near-interface N vacancy in Si3N4/Si(001) (2.1 Å into the amorphous Si3N4 from interface 1, total charge +2, reaction: H in the N vacancy → the vacancy + H on a nearby anion) was studied in hybrid DFT (HSE06) (remark: one path at one site in one model; more than one step, with one saddle converged; not checked against measurements), where its forward activation energy equals 1.78 eV. near-interface oxygen vacancy in a-Al2O3/a-InGa3Zn2O8 (1.9 Å into the amorphous Al2O3 from interface 2, total charge +2, reaction: H in the O vacancy + H on a nearby anion → the vacancy + H2) was studied in hybrid DFT (HSE06) (remark: one path at one site in one model; not checked against measurements), where its forward activation energy equals 1.11 eV, its reverse reaction barrier equals 0.57 eV and its reaction energy ΔEr (EFS − EIS) equals 0.54 eV. a regular Al–O bond near the amorphous Al2O3/bixbyite In2O3(001) heterojunction (2.8 Å into the amorphous Al2O3 from interface 1, total charge 0, reaction: Al-O + H2 → Al-H + H-O) was studied in hybrid DFT (HSE06) (remark: one path at one site in one model; the bonds that change differ from those named; not checked against measurements), where its forward activation energy equals 0.87 eV, its reverse reaction barrier equals 0.71 eV and its reaction energy ΔEr (EFS − EIS) equals 0.16 eV. near-interface oxygen vacancy in a-Al2O3/a-InGaZn4O7 (6.7 Å into the amorphous InGaZn4O7 from interface 2, total charge +1, reaction: H in the O vacancy → the vacancy + H on a nearby anion) was studied in hybrid DFT (HSE06) (remark: one path at one site in one model; not checked against measurements), where its forward activation energy equals 1.44 eV. Within DFT (r2SCAN), an O vacancy near the interface of Al2O3 on cation-terminated In0.5Ga0.5As(001) (1.0 Å into the amorphous Al2O3 from interface 1, the upper cation-terminated (001) face of In0.5Ga0.5As against Al2O3, total charge +1, reaction: H in the O vacancy → the vacancy + H on a nearby anion) (remark: one path at one site in one model; not checked against measurements) is found to have a forward activation energy of 2.48 eV, a reverse reaction barrier of 0.81 eV and a reaction energy ΔEr (EFS − EIS) of 1.67 eV. a regular O atom near the interface of amorphous HfO2 on amorphous InGaZnO4 (2.8 Å into the amorphous InGaZnO4 from interface 2, total charge +1, reaction: O-H → H on another O, sought towards the channel's middle) was studied in DFT (r2SCAN) (remark: one path at one site in one model; not checked against measurements), where its forward activation energy equals 0.54 eV, its reverse reaction barrier equals 0.18 eV and its reaction energy ΔEr (EFS − EIS) equals 0.36 eV. Within hybrid DFT (HSE06), near-interface trivalent silicon (two Si back bonds, one O back bond), HfO2/SiO2 bilayer on Si(001) (0.6 Å into the Si from interface 1, the upper (001) face of Si against SiO2, total charge 0, reaction: Si-H + HF → Si-F + H2) (remark: one path at one site in one model; not checked against measurements) is found to have a forward activation energy of 0.79 eV, a reverse reaction barrier of 2.67 eV and a reaction energy ΔEr (EFS − EIS) of -1.88 eV. Within RPBE, a regular Ge-Ge bond near the Ge(001)/GeO2 interface (nitrided GeO2) (1.1 Å into the Ge from interface 2, total charge 0, reaction: Ge-Ge + H2 → Ge-H + H-Ge) (remark: one path at one site in one model; not checked against measurements) is found to have a forward activation energy of 2.43 eV, a reverse reaction barrier of 1.36 eV and a reaction energy ΔEr (EFS − EIS) of 1.08 eV. Within DFT (r2SCAN), a near-interface Si dangling bond backed by three Si, Al2O3 on Si(001) (0.9 Å into the Si from interface 1, the upper (001) face of Si against Al2O3, total charge 0, reaction: Si-H + H′2 → Si-H′ + HH′) (remark: one path at one site in one model; more than one step, with one saddle converged; the same calculation in HSE06 missed its lab check) is found to have a forward activation energy of 1.63 eV and a reverse reaction barrier of 1.63 eV. Within RPBE, an unsaturated bond on a Si atom bonded to three N atoms, close to the interface of Si3N4 on the polar faces of GaN (5.1 Å into the amorphous Si3N4 from interface 2, the N face, (000-1), of GaN against Si3N4, total charge 0, reaction: Si• + NH3 → Si-NH2 + H) (remark: one path at one site in one model; the bonds that change differ from those named; the released atom ends up bonded, not free; a carrier stays in the bands, so the reacting atoms have another charge; not checked against measurements) is found to have a forward activation energy of 0.60 eV, a reverse reaction barrier of 0.58 eV and a reaction energy ΔEr (EFS − EIS) of 0.02 eV. a Si dangling bond (backed by two C and one N) near the interface of nitrided SiO2 on 4H-SiC(11-20) (0.6 Å into the 4H-SiC from interface 2, total charge 0, reaction: Si-H + H2O → Si-OH + H2) was studied in DFT (r2SCAN) (remark: one path at one site in one model; an end point may not be fully relaxed; not checked against measurements), where its forward activation energy equals 0.51 eV, its reverse reaction barrier equals 2.52 eV and its reaction energy ΔEr (EFS − EIS) equals -2.01 eV. Within DFT (r2SCAN), near-interface oxygen vacancy in a-SiO2/a-InGaZnO4 (0.3 Å into the amorphous SiO2 from interface 1, total charge +1, reaction: H in the O vacancy → the vacancy + H on a nearby anion) (remark: one path at one site in one model; may include a change elsewhere in the stack; not checked against measurements) is found to have a forward activation energy of 1.87 eV, a reverse reaction barrier of 1.38 eV and a reaction energy ΔEr (EFS − EIS) of 0.49 eV. an N dangling bond (backed by two Si) near the interface of nitrided SiO2 on Si(110) (0.3 Å into the amorphous SiO2 from interface 2, total charge +1, reaction: N-H → bare N + H in a nearby bond) was studied in DFT (r2SCAN) (remark: one path at one site in one model; a carrier stays in the bands, so the reacting atoms have another charge; not checked against measurements), where its forward activation energy equals 3.03 eV, its reverse reaction barrier equals 0.98 eV and its reaction energy ΔEr (EFS − EIS) equals 2.05 eV. Within HISS, a regular O atom near the interface of amorphous Al2O3 on β-Ga2O3(-201) (2.6 Å into the amorphous Al2O3 from interface 2, total charge +1, reaction: O-H → H on another O, sought towards the channel's middle) (remark: one path at one site in one model; not checked against measurements) is found to have a forward activation energy of 0.20 eV. near-interface oxygen vacancy in a-HfO2/a-In3GaZn2O8 (0.1 Å into the amorphous HfO2 from interface 1, total charge +1, reaction: H in the O vacancy → the vacancy + H on a nearby anion) was studied in DFT (r2SCAN) (remark: one path at one site in one model; not checked against measurements), where its forward activation energy equals 1.40 eV. Within hybrid DFT (HSE06), a near-interface Si dangling bond with three O back-bonds at SiO2/Si-strained Si0.75Ge0.25(110) (4.3 Å into the amorphous SiO2 from interface 2, total charge 0, reaction: Si• + HF → Si-F + H) (remark: one path at one site in one model; not checked against measurements) is found to have a forward activation energy of 0.80 eV, a reverse reaction barrier of 1.73 eV and a reaction energy ΔEr (EFS − EIS) of -0.93 eV. Within r²SCAN+rVV10, a threefold-coordinated Si atom bonded to two Ge and one O close to the interface between a HfO2/SiO2 bilayer and Si0.75Ge0.25(001) epitaxially strained to Si (0.4 Å into the Si0.75Ge0.25 from interface 4, the lower (001) face of Si0.75Ge0.25 against SiO2, total charge 0, reaction: Si• + HCl → Si-Cl + H) (remark: one path at one site in one model; the released atom ends up bonded, not free; not checked against measurements) is found to have a forward activation energy of 0.84 eV. a regular Ga-O bond near the interface of amorphous HfO2 on amorphous InGa3Zn2O8 (2.2 Å into the amorphous InGa3Zn2O8 from interface 1, total charge 0, reaction: Ga-O + H2O → Ga-OH + H-O) was studied in RPBE (remark: one path at one site in one model; may include a change elsewhere in the stack; not checked against measurements), where its forward activation energy equals 0.66 eV, its reverse reaction barrier equals 0.59 eV and its reaction energy ΔEr (EFS − EIS) equals 0.07 eV. near-interface oxygen vacancy in a-Al2O3/a-InGaZnO4 (2.0 Å into the amorphous Al2O3 from interface 1, total charge +1, reaction: H in the O vacancy → the vacancy + H on a nearby anion) was studied in HISS (remark: one path at one site in one model; not checked against measurements), where its forward activation energy equals 2.57 eV. Within DFT (r2SCAN), an O vacancy near the interface of m-HfO2(001) on a-SiO2 (0.6 Å into the amorphous SiO2 from interface 1, total charge 0, reaction: the O vacancy + H2 → 2 H on its cations) (remark: one path at one site in one model; a lower spin state wasn't relaxed; not checked against measurements) is found to have a forward activation energy of 0.33 eV and a reverse reaction barrier of 1.82 eV. an O vacancy near the interface of amorphous HfO2 on amorphous InGaZn4O7 (0.2 Å into the amorphous HfO2 from interface 1, total charge +1, reaction: H in the O vacancy → the vacancy + H on a nearby anion) was studied in HISS (remark: one path at one site in one model; not checked against measurements), where its forward activation energy equals 2.49 eV. near-interface regular Si–O bond, a-La2O3 on a-SiO2 (2.7 Å into the amorphous SiO2 from interface 1, total charge 0, reaction: Si-O + a free H atom → Si• + H-O) was studied in r²SCAN+rVV10 (remark: one path at one site in one model; an end point may not be fully relaxed; may include a change elsewhere in the stack; more than one step, with one saddle converged; the path dips below its start; not checked against measurements), where its forward activation energy equals 0.11 eV. Within HISS, an N(Ga)2(Al) dangling-bond defect near the interfaces of Si3N4 with the polar faces of Al0.25Ga0.75N (0.8 Å into the Al0.25Ga0.75N from interface 2, the N face, (000-1), of Al0.25Ga0.75N against Si3N4, total charge 0, reaction: N• + H2 → N-H + H) (remark: one path at one site in one model; the released atom ends up bonded, not free; more than one step, with one saddle converged; not checked against measurements) is found to have a forward activation energy of 0.42 eV and a reverse reaction barrier of 0.89 eV. Within hybrid DFT (HSE06), a regular Si-Si bond near the interface of SiO2 on relaxed Si0.25Ge0.75(001) (0.7 Å into the Si0.25Ge0.75 from interface 2, total charge 0, reaction: Si-Si + H2 → Si-H + H-Si) (remark: one path at one site in one model; a route with other bond changes is lower; not checked against measurements) is found to have a forward activation energy of 1.69 eV and a reverse reaction barrier of 2.04 eV.